Simulation summary

Li₅AlS₄ in #11 was studied in PBE, where its density equals 1.87 g/cm³, its energy above competing phases equals 8 meV/atom and its cohesive energy equals 3.70 eV/atom.
Fe(OH)Cl in #9 was studied in r2SCAN+U, where its volume equals 13 Å³ per atom.